Calculated properties

With r2SCAN meta-GGA, we obtain for a (0001)-oriented surface of Sr2PtCuP2 [P-6m2] (a half-occupied layer of Sr termination above CuP and, on the other side, a half-occupied layer of Sr termination above PtP) a surface energy averaged over both terminations of 1.24 J m-2 and a mean direction-averaged surface stress (tensile positive) of 0.4 N/m.
With HSE06 hybrid DFT, we obtain for a Ge substitutional complexed with an In substitutional in diamond cubic Si [Fd-3m] (remark: Ge_Si–In_Si(0) may not be converged) a binding energy of the complex (Ge_Si (q = 0) + In_Si (q = 0) -> (Ge_Si–In_Si) (q = 0), positive if bound) of 0.11 eV.
Calculations on a (100)-oriented surface of Gd2Ru2O7 [Fd-3m] (a half-occupied layer of Gd2Ru2 termination above O) with r2SCAN meta-GGA yield a mean in-plane tensile surface stress of -1.1 N/m.
Calculations on a (10-10)-oriented surface of Ir3Si2 [P-3m1] (Ir termination above IrSi) with r2SCAN meta-GGA yield a WF of 4.67 eV.
Calculations on a (110)-oriented surface of ordered Cd0.5Zn0.5S [I-42d] (S termination above CdZn, from the bulk band edges) with HSE06 hybrid DFT yield an electron affinity (EA) of 4.10 eV.
With HSE06 hybrid DFT, we obtain for a vacancy of C next to a vacancy of C in 3C-SiC [F-43m] a μ_spin(q = +4) of 0 μB, a μ_spin(q = +3) of 1 μB, a μ_spin(q = +2) of 0 μB, a μ_spin(q = +1) of 1 μB and a μ_spin(q = 0) of 0 μB.
With HSE06 hybrid DFT, we obtain for an As-for-N substitution complexed with a Zn-for-Ga substitution in alpha-GaN (remark: As_N–Zn_Ga(+3) can rearrange into a lower defect; As_N–Zn_Ga can rearrange into a lower defect) a binding energy of the complex (As_N (q = +1) + Zn_Ga (q = 0) + 2 h⁺ -> (As_N–Zn_Ga) (q = +3), positive if bound) of 1.64 eV.
Calculations on a Fe-for-Cd substitution in ordered CdSe0.2S0.8 [R3m] (3a site, fractional coordinates 0, 0, 0, growth limit where the defect forms most readily) with r²SCAN+rVV10 with HSE06 band edges yield an energy of defect formation with the Fermi level at the gap centre of 0.25 eV.
Calculations on a F-on-O antisite in Pb2(SO4)F2 [C2/c] (crystallographic site 8f, atomic coordinates (0.09, 0.36, 0.29)) with r²SCAN with HSE06 band edges yield a (+/-) transition level above the valence band of 2.20 eV and a (+/-) transition level below the conduction band of 2.85 eV.
Calculations on Au at infinite dilution in alpha-Ti [P6_3/mmc] with r2SCAN meta-GGA (remark: it replaces Ti) yield a dissolution energy from the elemental solute of -0.87 eV, an enthalpy of solution at saturation of 0.68 eV, a volume change of -1.9 Å³ per solute atom and a vacancy–solute binding energy at the most strongly binding neighbor site of 0.34 eV.
With r2SCAN meta-GGA, we obtain for a neutral O vacancy in BaGeO3 [P2_12_12_1] (4a position, fractional coordinates 0.24, 0.62, 0.68, oxygen-rich environment) a formation energy before geometry optimization of 4.10 eV and a total moment difference (final − initial) of 0.0 μB.
Calculations on a neutral B vacancy in dolomite-type MgSn(BO3)2 (B-rich chemical potentials) with r2SCAN meta-GGA yield a formation energy before geometry optimization of 11.29 eV and a total moment difference (final − initial) of 1 μB.
Calculations on Ag diffusing interstitially in corundum Al2O3 [R-3c] (+1 charge state) with r2SCAN meta-GGA yield an E_mig within the (0 0 1) plane of 1.48 eV and an Em (3D, upper bound) of 1.68 eV.
Calculations on an Al-for-Be substitution in Cu2BeSiS4 [I-42m] with HSE06 hybrid DFT yield a (+/-) transition level above the valence band of 2.20 eV and a (+/-) transition level below the conduction band of 0.51 eV.
With r2SCAN meta-GGA, we obtain for a (101)-oriented surface of Sr2Pt3AuSi4 [P-4m2] (a half-occupied layer of Sr termination above AuSi and, on the other side, a half-occupied layer of Sr termination above PtSi) a surface energy averaged over both terminations of 1.13 J m-2 and a mean direction-averaged surface stress (tensile positive) of 1.4 N/m.
With r²SCAN with HSE06 band edges, we obtain for a K-for-Ba substitution in Ruddlesden–Popper Ba3Sn2O7 (Wyckoff position 4e (0, 0, 0.19), at the chemical potential limit most favorable to the defect) (remark: further charges may be stable) an energy of defect formation with the Fermi level at the gap centre of 0.33 eV.
With r2SCAN meta-GGA, we obtain for a (001)-oriented surface of Zr3C2O [C2/m] (3 Zr termination above 3 C and, on the other side, CO2 termination above 3 Zr) a surface energy averaged over both terminations of 2.62 J m-2 and a mean direction-averaged surface stress (tensile positive) of -0.8 N/m.
With r²SCAN+rVV10, we obtain for RbC4O3SF9 [P2_1/c] an energy above the ground-state hull of 146 meV atom⁻¹, an atomization energy per atom of 4.51 eV per atom and a theoretical density of 2.75 g/cm^3.
Calculations on the (11-20) surface of YH3 [P63cm] (ending in half a plane of H over 3 H, from the bulk band edges) with r2SCAN meta-GGA yield an electron affinity (EA) of 4.35 eV.
With r2SCAN meta-GGA, we obtain for a (110)-oriented surface of Sc6Al2O [Fm-3m] (a half-occupied layer of Sc termination above Sc2Al2O) a WF of 3.33 eV.
With HSE06 hybrid DFT, we obtain for a randomly substituted solid solution of Ag0.75Cu0.25InSe2 [I-42d] a calculated band gap of 0.86 eV.
Calculations on vacancy-mediated F self-diffusion in apatite-type Sr5(PO4)3F (ion charge: -1, path: the easiest) with HSE06 on a learned potential's paths yield a migration energy of 0.50 eV.
Calculations on a dilute Cu solute in CoRu3 [P-6m2] with r2SCAN meta-GGA (remark: it replaces Co) yield an enthalpy of solution at saturation of 0.23 eV and a volume change of 1.7 Å³ per solute atom.
Calculations on Sm2OS2 [P2_1/c] with r2SCAN meta-GGA (remark: 4f levels left out) yield a theoretical density of 6.13 g/cm^3.
With r²SCAN with HSE06 band edges, we obtain for As on S's site in ZrP2S6 [P42/m] (site 4j at 0.18 0.84 0) an unpaired-electron count n_unp at a net charge of +2 of 1, an unpaired-electron count n_unp at a net charge of +1 of 0.00, an unpaired-electron count n_unp at a net charge of 0 of 1 and an unpaired-electron count n_unp at a net charge of -1 of 0.00.
With r2SCAN meta-GGA, we obtain for As at infinite dilution in B20-type MnGe (remark: it replaces Ge; with a chemical potential of 0.0 eV for the replaced atom) a dissolution energy from the elemental solute of -0.13 eV.
With HSE06 hybrid DFT, we obtain for a F-for-O substitution complexed with an Y-for-Zr substitution in ordered Hf0.5Zr0.5O2 [Pc] (chemically ordered alloy) a (+/0) donor level above the valence band of 0.47 eV, a (+/0) donor level below the conduction band of 5.11 eV, a (0/2-) transition level above the valence band of 5.43 eV and a (0/2-) transition level below the conduction band of 0.15 eV.
With r2SCAN meta-GGA, we obtain for the (110) surface of CoMn4O8 [C2/m] (ending in 2 O over 2 Mn) a WF of 7.09 eV.
With r2SCAN meta-GGA, we obtain for a Zn-on-Ga antisite complexed with an In vacancy in InGaZnO4 [P2/m] (chemically ordered alloy) (remark: Zn_Ga–v_In(+1) can rearrange into a lower defect; the host may rearrange around Zn_Ga–v_In(+1); a lower state of Zn_Ga–v_In(+1) may be missing; Zn_Ga–v_In can rearrange into a lower defect; the host may rearrange around v_In(0)) a binding energy of the complex (Zn_Ga (q = +1) + V_In (q = 0) -> (Zn_Ga–V_In) (q = +1), positive if bound) of 0.13 eV.
With r²SCAN+rVV10, we obtain for the (110) surface of ZnMn2Te4 [Fd-3m] (ending in half a plane of Te over Mn) a WF of 4.96 eV.
With r2SCAN meta-GGA, we obtain for a (103)-oriented surface of Sr2PtGe [P2_1/m] (Sr0.5Pt0.5Ge0.5 (out of Sr2PtGe) termination above Sr1.5Pt0.5Ge0.5 (out of Sr2PtGe) and Sr2PtGe) a WF of 2.85 eV.
Calculations on a (100)-oriented surface of Pb2NbO2(SeO3)2Cl [P2_1] (O termination above Se) with r2SCAN meta-GGA yield a mean in-plane tensile surface stress of 0.4 N/m.